LDA run on La2PtSe (R-3m, #166) (remark: doubtful) finished: ⟨vF⟩ = 2.929 10⁵ m/s
r2SCAN run on ordered Ba0.5Sr0.5 (P6_3/mmc, #194) (remark: doubtful) finished: ⟨vF⟩ = 2.325 10⁵ m/s
LDA (VWN) run on Zn3Ge (Pm-3m, #221) (remark: doubtful) finished: ⟨vF⟩ = 12.47 10⁵ m/s
PBEsol run on RhGa3 (Pm-3m) (remark: doubtful) finished: ⟨vF⟩ = 4.233 10⁵ m/s
WC run on SrGa2Bi (P4/mmm, #123) (remark: doubtful) finished: ⟨vF⟩ = 5.836 10⁵ m/s
HISS run on Sn2AsS (R-3m, #166) (remark: doubtful) finished: ⟨vF⟩ = 7.747 10⁵ m/s
HSE06 run on Pt2CuAl (Pmmm, #47) (remark: doubtful) finished: ⟨vF⟩ = 11.16 10⁵ m/s
LDA run on TaGe (Cmcm, #63), cell parameters taken from HfGe (remark: doubtful) finished: ⟨vF⟩ = 4.640 10⁵ m/s